compound & space group & system & theory & remark & result \\
\hline
tetragonal Sn$_{3}$Ge & P$\bar{4}$m2, tetragonal & - & GGA-PBE & - & near-Fermi-level density of states (DOS, window half-width ≈ 0.2 eV) 0.095 states/eV per atom \\
orthorhombic Si$_{2}$CGe & Pmm2, orthorhombic & - & r²SCAN+rVV10 & - & near-Fermi-level density of states (DOS, window half-width ≈ 0.2 eV) 0.102 states/eV per atom \\
CsCl-type PdMg & Pm$\bar{3}$m, cubic & - & LAK & - & near-Fermi-level density of states (DOS, window half-width ≈ 0.2 eV) 0.427 states/eV per atom \\
Ti2CrN3 & P-3m1 & +1.5% uniaxial strain along [0001] & GGA-PBE & - & near-Fermi-level density of states (DOS, window half-width ≈ 0.2 eV) 0.482 states/eV per atom; spin polarisation near the Fermi level 12.26 %; largest on-site spin moment 2.343 Bohr magnetons; E$_{strain}$ 1.995 meV/atom; axial stress under uniaxial loading (tensile positive) 5.058 GPa \\
trigonal SnTaS$_{3}$Se & P3m1, trigonal & constrained to the VSnS$_{3}$Se lattice & r²SCAN+rVV10 & - & near-Fermi-level density of states (DOS, window half-width ≈ 0.2 eV) 0.326 states/eV per atom \\
tetragonal VTaN$_{2}$ & P4/mmm, tetragonal & - & TPSS & not the ground state; doubtful & near-Fermi-level density of states (DOS, window half-width ≈ 0.2 eV) 0.693 states/eV per atom; mean magnitude of the group velocity on the Fermi surface 4.770 10⁵ m/s \\
Sn3SiGe4 & R3 & +1% biaxial strain in the (0001) plane & revTPSS & - & near-Fermi-level density of states (DOS, window half-width ≈ 0.2 eV) 0.333 states/eV per atom \\
trigonal GeTiCSn & P3m1, trigonal & - & GGA-PBE & - & near-Fermi-level density of states (DOS, window half-width ≈ 0.2 eV) 0.682 states/eV per atom; mean magnitude of the group velocity on the Fermi surface 2.744 10⁵ m/s \\
hexagonal ZnCu$_{6}$Ge & P$\bar{6}$m2, hexagonal & +1.6% equibiaxial strain in (0001) & LDA & - & near-Fermi-level density of states (DOS, window half-width ≈ 0.2 eV) 0.311 states/eV per atom \\
VWS3Se & P3m1 & - & r²SCAN+rVV10 & - & near-Fermi-level density of states (DOS, window half-width ≈ 0.2 eV) 0.186 states/eV per atom; spin polarisation near the Fermi level -61.40 %; largest on-site spin moment 0.965 Bohr magnetons \\
rhombohedral Al$_{2}$In$_{2}$PSb$_{3}$ & R3m, rhombohedral & - & r²SCAN & - & near-Fermi-level density of states (DOS, window half-width ≈ 0.2 eV) 0.028 states/eV per atom \\
TaWSSe3 & P3m1 & -0.75% biaxial strain in the (0001) plane & revPBE & - & near-Fermi-level density of states (DOS, window half-width ≈ 0.2 eV) 0.442 states/eV per atom \\
cubic AlInO$_{3}$ & Pm$\bar{3}$m, cubic & - & GGA-PBEsol & - & near-Fermi-level density of states (DOS, window half-width ≈ 0.2 eV) 0.252 states/eV per atom \\
monoclinic NiLiO$_{2}$ & C2/m, monoclinic & +4.5% equibiaxial strain in (100) & GGA-PBE & - & near-Fermi-level density of states (DOS, window half-width ≈ 0.2 eV) 0.577 states/eV per atom; mean magnitude of the group velocity on the Fermi surface 1.644 10⁵ m/s; spin polarisation near the Fermi level 99.99 %; largest on-site spin moment 0.767 Bohr magnetons \\
orthorhombic Pd$_{3}$CoGe$_{2}$ & Amm2, orthorhombic & - & GGA-PBE & - & near-Fermi-level density of states (DOS, window half-width ≈ 0.2 eV) 0.966 states/eV per atom; spin polarisation near the Fermi level -53.68 %; largest on-site spin moment 1.678 Bohr magnetons \\
hexagonal AlLa$_{2}$As$_{3}$ & P$\bar{6}$m2, hexagonal & P = 1 GPa & GGA-PBEsol & - & near-Fermi-level density of states (DOS, window half-width ≈ 0.2 eV) 0.515 states/eV per atom \\
AgCrSeTe & R3m & +3% biaxial strain in the (0001) plane & GGA-PBE & - & near-Fermi-level density of states (DOS, window half-width ≈ 0.2 eV) 0.479 states/eV per atom; mean magnitude of the group velocity on the Fermi surface 3.250 10⁵ m/s; spin polarisation near the Fermi level 99.72 %; largest on-site spin moment 2.891 Bohr magnetons \\
Ag3Cu3Sn2 & Pm & +0.75% biaxial strain in the (001) plane & r²SCAN & - & near-Fermi-level density of states (DOS, window half-width ≈ 0.2 eV) 0.227 states/eV per atom \\
trigonal AlPbGeH & P3m1, trigonal & [0001] axis strained uniaxially by -1.5% & GGA-PBEsol & doubtful & near-Fermi-level density of states (DOS, window half-width ≈ 0.2 eV) 0.115 states/eV per atom \\
orthorhombic AgIrMoTa & Pmm2, orthorhombic & - & rSCAN & - & near-Fermi-level density of states (DOS, window half-width ≈ 0.2 eV) 0.705 states/eV per atom; mean magnitude of the group velocity on the Fermi surface 3.757 10⁵ m/s \\
monoclinic Nb$_{2}$Ta$_{3}$C$_{5}$ & C2/m, monoclinic & -1.2% equibiaxial strain in (001) & GGA-PBE & - & near-Fermi-level density of states (DOS, window half-width ≈ 0.2 eV) 0.330 states/eV per atom; E$_{strain}$ 7.213 meV/atom; mean in-plane normal stress in the tension-positive convention -8.627 GPa \\
orthorhombic Al$_{5}$Ta$_{3}$ & Pmmm, orthorhombic & - & SCAN & - & near-Fermi-level density of states (DOS, window half-width ≈ 0.2 eV) 0.464 states/eV per atom \\
alpha2-GaTi$_{3}$ & - & - & LDA & doubtful & near-Fermi-level density of states (DOS, window half-width ≈ 0.2 eV) 0.735 states/eV per atom \\
tetragonal ReWO$_{6}$ & P4/mmm, tetragonal & shear strain of +1.2% between the [001] and [100] directions & GGA-PBE & - & near-Fermi-level density of states (DOS, window half-width ≈ 0.2 eV) 0.172 states/eV per atom; E$_{strain}$ 0.412 meV/atom; shear stress component 0.793 GPa \\